Ru$_4$Co$_4$Si$_3$Ge [No. 6] | HSE06 | computed energy band gap 0.00 eV
Co$_2$Ga$_2$Ge [No. 164] | PBEsol | computed energy band gap 0.00 eV